Relaxed structures from a DFT study of Ga on P's site at the In core of the 30° Shockley partial in InP (F-43m)

They can include metastable forms and reference structures, such as a clean host or a free molecule. Learned potentials proposed many of the starting structures, and made any amorphous part.

The defect in the dipole's cell (GaIn288P287, charge +3, net moment 1 μB), relaxed in r2SCAN:
576
Lattice="22.3452 -20.4671 0.9988 21.172 20.4671 -0.9253 0 0 16.707" pbc="T T T"
P 13.004 9.778 -0.4
In 15.431 10.621 -0.284
In 29.908 10.648 -0.331
P 15.459 13.192 -0.285
P 17.895 6.39 -0.22
P 25.144 6.379 -0.167
In 20.311 7.231 -0.178
In 27.539 7.243 -0.219
P 20.282 9.787 -0.211
P 27.511 9.79 -0.242
In 22.694 10.633 -0.198
P 22.695 13.189 -0.178
In 17.885 14.04 -0.196
In 25.101 14.04 -0.204
P 22.811 2.97 -0.077
In 17.969 3.838 -0.139
In 25.205 3.827 -0.086
P 17.95 16.605 -0.115
P 25.125 16.594 -0.132
In 20.38 17.472 -0.089
In 15.863 0.444 0.047
P 13.524 -0.476 0.144
P 27.782 -0.451 0.106
P 20.554 -0.425 0.062
In 22.958 0.419 0.064
In 30.143 0.44 0.09
P 18.301 -3.821 0.212
P 25.575 -3.843 0.227
In 20.707 -2.977 0.184
In 13.55 -3.028 0.294
In 27.989 -3.007 0.279
P 30.504 -7.261 0.405
P 32.933 -3.815 0.395
In 11.175 -6.556 0.481
In 32.922 -6.402 0.496
P 11.226 -4.043 0.491
P 8.738 -7.281 0.62
In 35.405 -3.086 0.642
In 6.344 -3.004 0.73
Ga 35.613 -0.459 0.807
P 6.386 -0.442 0.861
In 4.053 0.469 0.973
P 42.917 -0.432 1.072
In 40.524 0.439 1.137
P 4.405 3.002 1.231
In 6.86 3.828 1.299
P 6.919 6.384 1.421
In 33.508 0.807 1.514
In 35.979 3.96 1.482
P 35.985 6.491 1.535
P 9.971 -0.633 1.628
In 9.358 7.19 1.623
P 11.893 2.921 1.72
In 11.792 10.645 1.672
P 33.537 3.276 1.783
P 14.245 6.38 1.771
In 31.132 7.323 1.759
P 16.653 9.787 1.814
P 31.13 9.857 1.754
In 14.304 3.822 1.853
In 28.795 3.862 1.933
P 21.526 6.381 1.92
P 28.758 6.409 1.869
In 16.668 7.226 1.857
In 23.932 7.231 1.919
P 23.903 9.785 1.889
In 19.073 10.632 1.874
In 26.307 10.638 1.854
P 19.089 13.193 1.892
P 26.303 13.19 1.872
In 21.506 14.046 1.917
P 19.188 2.979 1.972
P 26.422 2.973 2.01
In 21.595 3.828 2
P 21.561 16.605 1.993
In 23.975 17.47 1.98
In 12.243 0.411 2.146
In 21.95 -16.609 2.226
P 16.958 -0.42 2.196
P 24.182 -0.44 2.165
P 31.409 -0.392 2.232
In 19.359 0.432 2.156
In 26.566 0.425 2.171
P 19.533 -17.473 2.27
P 22.008 -14.053 2.324
In 24.428 -13.205 2.335
In 21.998 -6.384 2.347
P 21.933 -3.831 2.278
In 17.107 -2.972 2.305
In 24.342 -2.993 2.298
In 17.226 -13.153 2.378
P 17.209 -10.61 2.418
P 24.446 -10.645 2.372
In 19.621 -9.773 2.371
In 26.868 -9.807 2.423
P 19.587 -7.223 2.359
P 26.861 -7.241 2.398
In 14.755 -6.388 2.446
P 14.712 -3.836 2.409
P 29.26 -3.825 2.389
In 31.685 -2.962 2.442
In 29.282 -6.399 2.476
In 9.96 -3.096 2.473
P 31.723 -10.699 2.57
In 12.374 -9.791 2.568
P 12.358 -7.249 2.608
P 34.154 -7.239 2.61
In 7.532 -6.431 2.715
In 36.582 -6.402 2.781
P 7.557 -3.882 2.768
P 36.618 -3.812 2.817
In 7.817 0.429 2.795
In 39.061 -2.97 2.948
P 2.96 -0.438 3.079
P 39.156 -0.397 3.139
In 0.577 0.44 3.12
In 36.747 0.573 3.101
P 8.134 2.927 3.372
P 37.106 3.067 3.561
In 10.593 3.718 3.748
P 10.584 6.303 3.734
In 34.781 7.3 3.653
P 32.353 6.53 3.845
In 13.001 7.201 3.841
P 13.005 9.779 3.778
In 32.302 4.014 3.883
P 27.523 9.804 3.936
In 15.427 10.636 3.885
In 29.919 10.679 3.852
P 15.449 13.21 3.881
P 15.531 2.973 3.98
P 29.988 3.019 4.048
In 17.955 3.82 4.043
P 17.89 6.378 3.958
P 25.15 6.386 4.01
In 20.306 7.227 4
In 27.544 7.255 3.959
P 20.286 9.786 3.966
In 22.698 10.638 3.978
P 22.712 13.198 3.997
In 17.875 14.054 3.968
In 25.122 14.057 3.973
P 17.924 16.622 4.029
P 25.186 16.617 4.043
P 22.82 2.974 4.099
In 25.211 3.836 4.089
In 20.355 17.471 4.078
P 20.593 -0.432 4.236
In 15.668 0.429 4.246
In 22.982 0.425 4.243
P 23.132 -17.472 4.311
In 25.556 -16.611 4.325
P 27.778 -0.448 4.284
In 30.125 0.482 4.258
In 18.356 -16.578 4.363
P 25.626 -14.055 4.427
In 20.814 -13.184 4.417
P 23.212 -7.232 4.442
P 18.323 -3.831 4.387
P 25.576 -3.84 4.402
In 20.724 -2.983 4.362
P 13.227 -0.43 4.371
P 18.397 -14.027 4.457
In 28.053 -13.216 4.5
P 28.085 -10.652 4.522
P 20.818 -10.63 4.458
In 16.007 -9.777 4.519
In 23.235 -9.789 4.457
P 15.977 -7.232 4.517
In 18.382 -6.382 4.451
In 25.63 -6.4 4.475
In 13.478 -2.978 4.475
In 27.991 -3.004 4.451
P 13.603 -10.635 4.618
In 30.513 -9.818 4.637
P 30.522 -7.238 4.583
P 32.965 -3.763 4.58
In 32.94 -6.363 4.674
In 11.113 -6.343 4.67
P 11.058 -3.756 4.684
P 8.732 -7.243 4.8
In 6.432 -2.999 4.899
In 35.414 -2.991 4.928
P 6.725 -0.439 4.987
In 4.28 0.428 5.118
P 42.822 -0.432 5.224
In 40.431 0.447 5.24
P 35.695 -0.416 5.271
P 4.442 2.981 5.397
In 6.884 3.813 5.456
P 6.93 6.376 5.583
In 35.977 3.977 5.667
P 35.975 6.499 5.741
In 33.541 0.68 5.828
In 9.363 7.194 5.79
In 11.792 10.652 5.846
P 11.845 2.887 5.927
P 33.565 3.167 5.936
In 31.131 7.326 5.944
P 31.13 9.858 5.933
In 14.277 3.793 6.042
P 14.232 6.358 5.952
In 16.656 7.219 6.029
P 16.646 9.785 5.982
In 19.067 10.635 6.044
In 26.306 10.632 6.03
P 19.195 2.978 6.145
In 28.777 3.873 6.129
P 21.528 6.379 6.095
P 28.755 6.417 6.052
In 23.933 7.229 6.096
P 23.902 9.782 6.065
P 19.085 13.2 6.054
P 26.298 13.182 6.054
In 21.504 14.05 6.084
P 21.56 16.612 6.15
In 23.975 17.483 6.134
P 26.413 2.973 6.193
In 21.601 3.827 6.175
P 16.976 -0.43 6.295
In 19.37 0.429 6.295
P 19.512 -17.474 6.435
In 21.931 -16.606 6.4
P 24.181 -0.44 6.354
P 31.387 -0.428 6.379
In 26.567 0.425 6.357
P 21.999 -14.051 6.498
In 24.418 -13.197 6.512
P 24.443 -10.64 6.548
P 19.586 -7.222 6.544
In 21.998 -6.385 6.528
P 14.712 -3.846 6.535
P 21.934 -3.83 6.464
In 17.105 -2.98 6.462
In 24.345 -2.993 6.478
In 17.223 -13.155 6.562
P 17.206 -10.611 6.606
In 19.62 -9.774 6.552
In 26.866 -9.806 6.602
P 26.859 -7.242 6.575
In 14.76 -6.397 6.603
P 29.246 -3.835 6.567
In 31.67 -3.001 6.629
In 12.109 0.404 6.566
P 31.725 -10.694 6.743
In 12.375 -9.801 6.7
P 12.36 -7.26 6.696
In 29.281 -6.409 6.654
P 34.158 -7.233 6.785
In 7.527 -6.446 6.912
In 9.928 -3.097 6.913
In 36.59 -6.412 6.968
P 7.529 -3.902 6.991
P 36.641 -3.835 7.022
In 39.09 -3.005 7.136
P 2.965 -0.42 7.16
In 0.564 0.441 7.224
In 7.684 0.447 7.215
P 39.284 -0.441 7.352
In 36.94 0.496 7.383
P 8.092 2.965 7.571
P 9.934 -0.625 7.736
P 37.107 3.027 7.722
In 34.77 7.335 7.845
In 10.562 3.739 7.943
P 10.575 6.319 7.91
In 32.326 3.97 8.046
P 32.364 6.494 8.011
In 12.997 7.206 8.017
P 13.005 9.782 7.952
In 29.909 10.645 8.041
P 17.896 6.388 8.127
In 27.537 7.245 8.146
P 20.282 9.787 8.135
P 27.511 9.791 8.118
In 15.43 10.629 8.062
P 15.459 13.2 8.06
In 17.887 14.043 8.147
In 25.102 14.041 8.147
P 15.559 2.976 8.152
P 29.998 3.011 8.221
In 17.97 3.836 8.213
P 25.143 6.38 8.192
In 20.311 7.231 8.173
In 22.694 10.634 8.152
P 22.696 13.189 8.168
P 17.954 16.609 8.217
P 25.126 16.595 8.214
P 22.811 2.97 8.281
In 25.204 3.829 8.276
In 20.385 17.473 8.256
P 20.555 -0.425 8.42
In 15.863 0.443 8.401
In 22.96 0.42 8.427
In 30.141 0.478 8.446
P 23.13 -17.474 8.473
In 18.353 -16.592 8.54
In 25.559 -16.614 8.481
In 20.707 -2.977 8.538
P 13.525 -0.477 8.499
P 27.796 -0.452 8.456
P 25.627 -14.058 8.591
P 18.396 -14.041 8.636
In 20.811 -13.19 8.595
P 20.819 -10.636 8.635
In 23.235 -9.793 8.636
P 23.215 -7.236 8.62
In 18.368 -6.375 8.63
P 18.301 -3.821 8.566
P 25.578 -3.841 8.581
In 13.549 -3.03 8.649
In 27.994 -3.01 8.636
In 28.058 -13.23 8.667
P 28.086 -10.663 8.696
In 15.992 -9.768 8.7
P 15.958 -7.219 8.698
In 25.632 -6.401 8.653
P 13.575 -10.593 8.802
In 30.512 -9.825 8.814
P 30.52 -7.245 8.761
In 11.176 -6.559 8.839
P 11.226 -4.046 8.847
P 32.963 -3.776 8.764
In 32.94 -6.375 8.854
P 8.739 -7.283 8.982
In 6.344 -3.002 9.079
In 35.416 -3.016 9.115
P 6.387 -0.441 9.205
In 4.055 0.472 9.309
P 35.672 -0.437 9.43
P 42.914 -0.431 9.406
In 40.522 0.441 9.447
P 4.405 3.003 9.579
In 6.86 3.828 9.649
In 35.987 3.95 9.842
P 6.919 6.384 9.773
P 35.979 6.477 9.905
P 9.969 -0.633 9.98
In 9.358 7.191 9.975
In 11.792 10.645 10.024
In 33.544 0.674 10.067
P 11.892 2.92 10.073
P 33.572 3.158 10.124
P 14.244 6.377 10.122
In 31.152 7.28 10.13
P 31.138 9.822 10.114
In 14.303 3.82 10.206
P 28.762 6.405 10.23
In 16.668 7.219 10.204
P 16.656 9.777 10.154
P 23.898 9.787 10.243
In 19.073 10.627 10.221
In 26.302 10.64 10.21
P 19.094 13.187 10.232
P 26.299 13.192 10.226
P 19.186 2.979 10.326
In 28.795 3.861 10.317
P 21.522 6.382 10.273
In 23.928 7.233 10.274
In 21.509 14.043 10.265
P 21.568 16.602 10.335
In 23.981 17.469 10.328
P 26.425 2.968 10.37
In 21.594 3.828 10.356
P 24.2 -0.439 10.521
In 12.241 0.41 10.499
In 19.357 0.431 10.511
In 26.593 0.42 10.54
P 19.521 -17.474 10.615
In 21.941 -16.609 10.573
P 21.932 -3.831 10.632
P 16.957 -0.422 10.551
P 31.387 -0.443 10.558
P 22.004 -14.054 10.675
In 17.221 -13.162 10.737
In 24.425 -13.207 10.687
P 24.444 -10.647 10.725
In 19.618 -9.777 10.725
P 19.585 -7.226 10.713
In 21.997 -6.385 10.7
P 29.248 -3.839 10.75
In 17.105 -2.974 10.66
In 24.341 -2.992 10.652
P 17.205 -10.618 10.773
In 26.866 -9.811 10.776
P 26.858 -7.246 10.752
In 14.754 -6.393 10.801
In 29.28 -6.411 10.833
P 14.711 -3.84 10.763
In 9.958 -3.096 10.826
In 31.677 -3.013 10.82
P 31.724 -10.698 10.923
In 12.373 -9.801 10.93
P 12.357 -7.258 10.965
P 34.159 -7.239 10.966
In 7.527 -6.426 11.07
In 36.593 -6.423 11.142
P 7.553 -3.878 11.121
In 7.812 0.429 11.145
P 36.65 -3.847 11.201
In 39.094 -3.01 11.306
P 2.979 -0.439 11.418
In 0.602 0.443 11.445
P 39.284 -0.442 11.512
In 36.928 0.497 11.549
P 8.131 2.926 11.724
P 37.104 3.027 11.914
In 34.779 7.276 12.027
In 10.591 3.715 12.1
P 10.581 6.299 12.086
P 13.004 9.769 12.129
P 32.375 6.435 12.2
In 12.998 7.194 12.193
In 15.434 10.601 12.233
In 29.917 10.676 12.197
P 15.47 13.164 12.219
P 15.528 2.971 12.333
In 32.359 3.895 12.282
P 17.887 6.377 12.311
In 27.541 7.252 12.317
P 20.281 9.786 12.319
P 27.52 9.802 12.289
In 22.694 10.639 12.332
In 17.889 14.024 12.319
In 25.118 14.059 12.327
P 30.007 2.992 12.407
In 17.953 3.82 12.396
In 25.213 3.834 12.447
P 25.147 6.385 12.363
In 20.303 7.228 12.354
P 22.708 13.199 12.351
P 17.956 16.587 12.381
P 25.182 16.62 12.397
In 20.379 17.456 12.431
P 22.82 2.973 12.453
P 20.596 -0.432 12.589
P 27.83 -0.445 12.641
In 15.665 0.428 12.6
In 22.987 0.424 12.595
P 23.131 -17.47 12.656
In 18.35 -16.592 12.719
In 25.556 -16.611 12.674
P 18.322 -3.834 12.741
In 20.722 -2.984 12.716
P 13.225 -0.431 12.724
In 30.207 0.465 12.663
P 25.626 -14.055 12.778
P 18.395 -14.041 12.813
In 20.811 -13.19 12.77
P 20.815 -10.635 12.811
In 23.232 -9.793 12.81
P 23.21 -7.235 12.795
In 18.379 -6.386 12.805
In 25.627 -6.402 12.828
P 25.571 -3.841 12.755
In 13.476 -2.979 12.828
In 27.985 -3.004 12.811
In 28.053 -13.218 12.852
P 28.085 -10.654 12.875
In 16.003 -9.788 12.876
P 15.975 -7.241 12.871
P 30.525 -7.242 12.938
P 32.98 -3.767 12.95
P 13.602 -10.655 12.978
In 30.513 -9.821 12.991
In 32.945 -6.363 13.031
In 11.11 -6.343 13.022
P 11.056 -3.756 13.037
P 8.73 -7.245 13.149
In 6.429 -2.996 13.253
In 35.445 -2.984 13.29
P 6.724 -0.437 13.341
In 4.278 0.428 13.471
P 42.917 -0.451 13.57
P 35.676 -0.419 13.59
In 40.557 0.444 13.58
P 4.439 2.981 13.748
In 6.881 3.81 13.809
P 6.927 6.372 13.937
In 35.962 3.918 14.057
P 35.984 6.456 14.103
In 9.36 7.187 14.144
In 11.789 10.637 14.198
P 11.842 2.885 14.281
P 14.23 6.355 14.306
In 31.133 7.314 14.266
P 16.646 9.776 14.342
P 31.13 9.849 14.269
P 33.586 3.065 14.36
In 14.274 3.791 14.395
P 21.525 6.381 14.448
P 28.759 6.403 14.399
In 16.656 7.213 14.386
In 23.93 7.23 14.449
P 23.899 9.783 14.419
In 19.066 10.628 14.403
In 26.302 10.634 14.382
P 19.086 13.192 14.419
P 26.295 13.184 14.407
In 21.504 14.046 14.444
P 19.192 2.979 14.498
P 26.422 2.969 14.543
In 21.598 3.828 14.527
In 28.797 3.854 14.494
P 21.563 16.607 14.515
In 23.977 17.481 14.493
P 16.975 -0.43 14.647
In 19.369 0.43 14.646
P 24.189 -0.44 14.702
In 26.58 0.42 14.699
P 19.524 -17.475 14.788
In 21.941 -16.606 14.753
P 21.932 -3.832 14.817
In 17.104 -2.98 14.815
In 24.342 -2.994 14.831
P 31.436 -0.433 14.765
P 22.003 -14.052 14.851
In 17.221 -13.169 14.919
In 24.42 -13.198 14.865
P 24.441 -10.642 14.901
In 19.617 -9.78 14.906
P 19.584 -7.227 14.898
P 26.853 -7.248 14.928
In 21.996 -6.388 14.881
P 14.711 -3.847 14.888
P 29.234 -3.846 14.918
In 12.106 0.403 14.92
P 17.205 -10.623 14.96
In 26.864 -9.81 14.954
P 12.358 -7.26 15.047
In 14.759 -6.397 14.955
In 29.274 -6.415 15.004
In 31.651 -2.996 14.984
In 33.757 0.583 14.978
P 31.721 -10.703 15.097
In 12.372 -9.801 15.05
P 34.156 -7.251 15.139
In 36.604 -6.48 15.299
In 7.524 -6.444 15.26
P 7.526 -3.9 15.343
P 36.685 -3.924 15.329
In 9.925 -3.095 15.267
In 39.117 -3.05 15.482
P 2.981 -0.423 15.525
In 0.584 0.439 15.601
In 7.678 0.446 15.574
In 37.156 0.415 15.557
P 39.464 -0.497 15.677
P 8.089 2.964 15.926
P 9.931 -0.624 16.092
P 37.137 2.96 16.091
In 34.768 7.339 16.185
In 10.561 3.737 16.297
P 10.573 6.316 16.265
In 32.341 4.031 16.376
P 32.349 6.545 16.355
In 12.996 7.202 16.372
P 15.558 2.976 16.506
P 30.025 2.997 16.574
P 23.133 -17.475 16.83
In 25.562 -16.617 16.837
In 18.361 -16.601 16.902
P 25.626 -14.061 16.946
P 18.402 -14.048 16.991
In 20.816 -13.193 16.95
In 28.057 -13.235 17.021
P 28.08 -10.669 17.05
P 20.819 -10.639 16.989
In 23.235 -9.794 16.99
P 23.214 -7.238 16.973
In 18.369 -6.374 16.982
In 25.63 -6.402 17.006
P 13.578 -10.588 17.15
In 15.994 -9.765 17.05
P 15.959 -7.216 17.05
In 30.505 -9.838 17.168
